First-principles data

r²SCAN+rVV10 predicts that the reaction CoCp(CO)2 → Co(C5H5)(CO)* + CO (CoCp(CO)2 = dicarbonyl(cyclopentadienyl)cobalt) on amorphous Si<sub>3</sub>N<sub>4</sub> film surface with NH<sub>2</sub> and NH site densities of 4.3 and 4.3 nm⁻², respectively (1.16 nm² surface unit cell) (remark: this method missed its lab check on barriers; a spin crossing wasn't calculated; its edge-sharing tetrahedra may be unusually reactive; its electronic state is in doubt; one patch of a glass that a learned potential made; the slab has a lower form) has an E<sub>TS</sub> − E<sub>IS</sub>, with the adsorbed state as initial state (IS) of 1.41 eV and an apparent activation energy relative to the separated reactants of 0.66 eV.

rev-vdW-DF2//r²SCAN+rVV10 predicts that the etch step Cl2(g) → Cl (on a further H) + Cl (on the site's own Si and its neighbour Si), with the surface's Si-Si (the named bond) and Si-H parted, which frees HCl (the first reaction of Cl2 near the Si-Si chain bond of (*Si)(*SiH)SiCl2; once the site has reacted with 1 HCl) on Si(110), with one H on each top Si atom (1.25 nm² cell) (remark: r2SCAN+rVV10 missed its lab check on barriers; another bond may react more easily) has an E(TS) − E(adsorbed reactants) of 0.32 eV, an E<sub>TS</sub> (relative to separated reactants) of 0.04 eV, a backward activation energy E<sub>a</sub>,b of 0.74 eV and an overall activation energy (maximum energy increase from any state to any subsequent state) of 0.32 eV.

rev-vdW-DF2//r²SCAN+rVV10 predicts that the reaction BuSH → SBu* + H* (by S-H scission, opening one of the surface's Si-O bonds; BuSH = butanethiol) on α-cristobalite SiO2(101) with 4.9 Cl per nm² (1.63 nm² cell) (remark: r2SCAN+rVV10 missed its lab check on barriers; a lower path may exist) has an E<sub>TS</sub> − E<sub>IS</sub>, with the adsorbed state as initial state (IS) of 1.94 eV and an apparent activation energy relative to the separated reactants of 1.58 eV.

r²SCAN+rVV10 predicts that the reaction Cl* + H* → HCl(g) (recombinative desorption) at two top atoms that surface each other across a trough (Si-Cl and Ge-H) on Si(110) with H termination away from the reaction site (surface cell area 1.25 nm²) (remark: this method missed its lab check on barriers) has an energy barrier of 2.68 eV, a reverse barrier from the adsorbed products of 0.06 eV and a ΔE‡_overall, largest rise from any state to a subsequent one, desorption step included of 2.84 eV.

HSE06-D3(BJ)//r²SCAN+rVV10 with a CCSD(T) cluster correction predicts that the etch step (*Ge)3GeH + HF(g) + HF(g) → (*Ge)3GeF + HF(g) + H2(g) (HF replacing H, with a second HF as the proton's relay) on Ge(111) with a monolayer of H (one on each outermost Ge atom) (1.25 nm² supercell) (remark: r2SCAN+rVV10 missed its lab check on barriers) has an E(TS) − E(adsorbed reactants) of 1.72 eV, an E<sub>TS</sub> (relative to separated reactants) of 1.32 eV and a reverse barrier from the adsorbed products of 1.99 eV.

optB88-vdW//r²SCAN+rVV10 predicts that the reaction MoCl5 → MoCl5* (between the inhibitors) at a full inhibitor layer of butanal (bound by butanal → C4H7O* + ½ H2; 5.9 per nm²), less one molecule per cell, on bare Mo(110) (1.54 nm² cell) (remark: not checked against measurements; the adsorbed precursor is ionized, so this holds only at about one per cell; the inhibitors move aside, over an unknown barrier; the top may be a constrained point on the way into the layer) has an E<sub>TS</sub> − E<sub>IS</sub>, with the adsorbed state as initial state (IS) of 0.30 eV.

r²SCAN+rVV10 predicts that the reaction HfCpCl3 → HfCl3* + C5H5* (HfCpCl3 = trichloro(cyclopentadienyl)hafnium) on clean platinum (111) surface (1.07 nm² surface unit cell) (remark: this method missed its lab check on barriers; a lower path may exist; its electronic state is in doubt; the saddle covers only part of the step) has an E<sub>TS</sub> − E<sub>IS</sub>, with the adsorbed state as initial state (IS) of 0.65 eV and an apparent activation energy relative to the separated reactants of -1.35 eV.

r²SCAN+rVV10 gives the reaction O-H* + InCp → O-In* + CpH (first ligand exchange) on hydroxylated (111) surface of bixbyite-type In<sub>2</sub>O<sub>3</sub>, bearing 3.4 bridging OH groups per square nanometre (surface cell area 1.78 nm²) (remark: this method missed its lab check on barriers; a higher saddle may lie on the way; a lower path may exist) a surface reaction barrier from the adsorbed reactant, E<sub>act</sub> of 1.45 eV, a TS energy vs. separated reactants of -0.01 eV and a reverse barrier from the adsorbed products of 0.73 eV.

HSE06-D3(BJ)//r²SCAN+rVV10 predicts that the reaction OH* + EtSH → SEt* + H2O (EtSH = ethanethiol) on a-Al<sub>2</sub>O<sub>3</sub> with an OH site density of 7.2 sites/nm² (1.11 nm² surface unit cell) (remark: r2SCAN+rVV10 missed its lab check on barriers; an unconfirmed saddle; one patch of a glass that a learned potential made; other bonds change too; the slab has a lower form) has an E<sub>TS</sub> − E<sub>IS</sub>, with the adsorbed state as initial state (IS) of 0.64 eV and an apparent activation energy relative to the separated reactants of -0.25 eV.

r²SCAN+rVV10 gives the reaction O-[C4H12NSi]* + MoCl5 → O-MoCl4* + [C4H12NSi]Cl at a full inhibitor layer of bis(dimethylamino)dimethylsilane (bound by SiMe2(NMe2)2 + H* → SiC4H12N* + C2H7N; 1.9 per nm²) on disordered RuO<sub>2</sub> on Ru(0001) with an OH density of 3.8 nm⁻² (ruthenium native-oxide model) (1.57 nm² surface unit cell) (remark: not checked against measurements; a structure isn't fully relaxed; from a constrained structure, not a true saddle; its electronic state is in doubt; one patch of a glass that a learned potential made; the adsorbed precursor is ionized, so this holds only at about one per cell; the true top may be higher) an E<sub>TS</sub> − E<sub>IS</sub>, with the adsorbed state as initial state (IS) of 2.45 eV.

r²SCAN+rVV10 gives the reaction C3H9OSi* + H* → C3H10OSi at a full inhibitor layer of (diethylamino)trimethylsilane (bound by SiMe3(NEt2) + H* → SiC3H9* + C4H11N; 2.5 per nm²) on amorphous HfO2 with 6.7 OH per nm² (1.19 nm² cell) (remark: this method missed its lab check on layers' densities and losses; one patch of a glass that a learned potential made) an energy barrier of 1.25 eV, an E<sub>rxn</sub>, adsorbed final state of 1.13 eV, a ΔE<sub>rxn</sub> to the separated products of 2.03 eV and an E<sub>des</sub> of the gaseous product of 0.90 eV.

rev-vdW-DF2//r²SCAN+rVV10 gives the reaction C3H8(g) → CH(CH3)2* + H* (dissociative adsorption; CH(CH3)2 goes to the Si atom and H to the C atom) at an atom of a step's edge and the lower terrace's nearest (bare C and bare Si) on otherwise H-covered 4H-SiC(0001) with bilayer steps (2.62 nm² cell) (remark: r2SCAN+rVV10 missed its lab check on barriers) a surface reaction barrier from the adsorbed reactant, E<sub>act</sub> of 0.52 eV, a TS energy vs. separated reactants of 0.19 eV, a ΔE‡_rev of 2.47 eV and an overall activation energy, largest rise from any state to a later one of 0.52 eV.